{"compound": "AgZn2InTe4", "space_group": "Pmn21", "method": "r2SCAN+rVV10", "ΔE_f [eV per atom]": -0.4}
{"compound": "Y2AgI2", "space_group": "P-3m1", "system": "wavelength: 1550, thickness: 10", "method": "PBE", "minimum plasma frequency over polarization directions [eV]": 0.16, "width of the transparency window above the lowest plasmon [eV]": 0.00, "1550 nm reflectivity [%]": 53, "plasmonic figure of merit −ε′/ε″ at 1550 nm": 0.09, "lightness index L*": 56, "a* value": 4}
{"compound": "SrBi3", "space_group": "I4/mmm", "method": "r²SCAN", "ΔE_f [eV per atom]": -0.4}
{"compound": "RhSbAs", "space_group": "P21/c", "system": "gap: HSE06, wavelength: 589, thickness: 500", "method": "an independent-particle absorption spectrum (r2SCAN, shifted to HSE06's gap)", "calculated blueshift of the optical absorption onset from the electronic band gap [eV]": 0.19, "n at 589 nm": 5.02, "birefringence value (Δn) at λ = 589 nm": 0.898}
{"compound": "thallium bismuth sulfide", "space_group": "Fd-3m", "method": "HSE06", "calculated minimum direct energy gap [eV]": 0.47, "experiment": "TlBiS2 (R-3m): band gap 0.4 eV"}
{"compound": "Chevrel-phase AgMo6S8", "method": "r²SCAN", "cell volume per atom [A^3/atom]": 18}
{"compound": "Na2PdP2O7", "space_group": "P-1", "system": "without spin polarization", "method": "r2SCAN+rVV10", "ΔE_f [eV per atom]": -2.1}
{"compound": "AuCrSe4", "space_group": "P2/m", "method": "r²SCAN", "effective mass of electrons [m₀]": 0.63}
{"compound": "NaLi4InO4", "space_group": "Pmmn", "method": "HSE06", "calculated minimum direct energy gap [eV]": 3.81}
{"compound": "ScIn", "space_group": "P4/mmm", "method": "LDA", "ΔE_f [eV per atom]": -0.5}
{"compound": "Cs2TlScI6", "space_group": "Fm-3m", "method": "HSE06", "calculated VBM–CBM gap [eV]": 3.4}
{"compound": "Li2Y3O5", "space_group": "C2/m", "method": "PBEsol", "magnetic moment per atom [μ_B/atom]": 0.0}
{"compound": "Li5VSi2O9", "space_group": "P1", "method": "r²SCAN", "magnetic moment per atom [μ_B/atom]": 0.0}
{"compound": "PbAl2I8", "space_group": "P2/c", "method": "r2SCAN+rVV10", "ΔE_f [eV per atom]": -0.7}
{"compound": "iodine(V) oxide", "space_group": "Pbcn", "method": "r²SCAN", "high-frequency dielectric constant ε_∞": 4.66}
{"compound": "K4S3Cl2", "space_group": "Pmc21", "method": "DD-r2SCANH", "calculated VBM–CBM gap [eV]": 3.9}
{"compound": "KAlTe2", "space_group": "I-42d", "method": "r²SCAN", "calculated density [g/cm³]": 3.67, "energy of cohesion [eV per atom]": 3.18}
{"compound": "LuPaO4", "space_group": "I41/amd", "system": "temperature: 300", "method": "r²SCAN", "phonon thermal conductivity κ_ph in the direction where it is highest, from the Boltzmann equation with r2SCAN at room temperature [W m-1 K-1]": 9.39, "lowest principal lattice thermal conductivity at room temperature from the phonon Boltzmann equation with r2SCAN force constants [W m-1 K-1]": 9.24, "lattice thermal conductivity anisotropy ratio κ_max/κ_min at room temperature (BTE, r2SCAN)": 1.02, "average lattice thermal conductivity κ_L at room temperature without isotope scattering (Boltzmann transport equation, r2SCAN) [W m-1 K-1]": 9.29, "mean relative phonon linewidth at room temperature (BTE, r2SCAN) [%]": 2.8, "r2SCAN BTE coherent share of κ_lat at room temperature [%]": 10}
{"compound": "BGGS", "space_group": "P1", "method": "HSE06", "calculated VBM–CBM gap [eV]": 3.8, "experiment": "BaGa2GeS6 (trigonal, R3): band gap 3.26 eV"}
{"compound": "Li2CaZn", "space_group": "Fm-3m", "method": "PBEsol", "calculated density [g/cm³]": 2.43, "N(E_F) [per eV per atom]": 0.90}
{"compound": "CaMgAl4", "space_group": "F-43m", "method": "r²SCAN", "calculated density [g/cm³]": 2.39, "energy above the convex hull of competing phases [meV atom⁻¹]": 25, "energy of cohesion [eV per atom]": 3.19, "N(E_F) [per eV per atom]": 0.41}
{"compound": "α-zinc orthovanadate", "method": "r2SCAN, at 300 K with vibrations", "vibrationally corrected r²SCAN volume at room temperature [A^3/atom]": 11.22}
{"compound": "Ir3Pd3Pt4H2", "space_group": "P-4m2", "method": "r²SCAN", "volume-normalized absorption cross-section of a small spherical particle in water, averaged over λ = 700–1350 nm [μm² per μm³]": 1.8, "volume-normalized absorption cross-section of a small spherical particle in water, averaged over λ = 400–700 nm [μm² per μm³]": 11.1}
{"compound": "Rb2AuCl", "space_group": "P4/mmm", "method": "r²SCAN", "ΔE_f [eV per atom]": -1.2}